r2SCAN run on fcc Rh Σ3(112)[1-10] symmetric tilt GB with S solute, interstitial, 5.65 solute atoms per nm² (remark: the solute changed the boundary's structure) finished: d_min(S-Rh) = 2.22 angstrom, minimum S–S separation = 2.69 angstrom, Bader partial charge on the S solute = -0.30 e, normal expansion relative to the clean grain boundary = 0.59 angstrom